Simulation summary

rhombohedral Ni2AuSn4 (space group R-3m), nickel-site zinc, 1 out of 8 by DFT-PBEsol => density of states within about 0.4 eV of the Fermi level 0.388 states/eV per atom
tetragonal HfTiNi2Ge4 (space group P4mm), hafnium-site tantalum, 1 out of 4 by optB88-vdW => density of states within about 0.4 eV of the Fermi level 0.669 states/eV per atom
Fe5Co3B4 (space group Cm), neutral B vacancy (next to 2 B, 1 Co and 7 Fe), 36-atom cell by r2SCAN+rVV10 => density of states within about 0.4 eV of the Fermi level 0.553 states/eV per atom, spin polarisation near the Fermi level -48.71 %, net spin moment of the cell 48.33 μB, largest spin moment on one atom 2.769 μB
D019 Ti3In (space group P63/mmc), indium-site zirconium, x_Zr = 25% by DFT-r2SCAN => density of states within about 0.4 eV of the Fermi level 1.108 states/eV per atom
cubic Hg4PoTe3 (space group Pm-3m) by DFT-r2SCAN => density of states within about 0.4 eV of the Fermi level 0.521 states/eV per atom, energy of mixing from HgPo and HgTe in the Fm-3m structure 4.153 meV/atom
tetragonal LaIrAl6 (space group P4/mmm), lanthanum-site yttrium, 1 out of 4 by DFT-PBEsol => density of states within about 0.4 eV of the Fermi level 0.325 states/eV per atom
LaB2C6 (space group P6/mmm) by WC => density of states within about 0.4 eV of the Fermi level 0.209 states/eV per atom
monoclinic Ca2Pd3Sb2 (space group C2/m) by DFT-r2SCAN => density of states within about 0.4 eV of the Fermi level 0.383 states/eV per atom
TaSn2Se6, neutral selenium-site vacancy (next to 3 Sn) in a sheet, 27-atom supercell by DFT-r2SCAN => density of states within about 0.4 eV of the Fermi level 0.212 states/eV per atom
tetragonal TiPd2 (space group I4/mmm) by DFT (LDA) => density of states within about 0.4 eV of the Fermi level 0.633 states/eV per atom
tetragonal BaPt2P (space group I41/amd) by DFT-r2SCAN => density of states within about 0.4 eV of the Fermi level 0.342 states/eV per atom
rhombohedral CaAuBi (space group R-3m), neutral calcium antisite on the gold site, 24-atom supercell by BLYP => density of states within about 0.4 eV of the Fermi level 0.267 states/eV per atom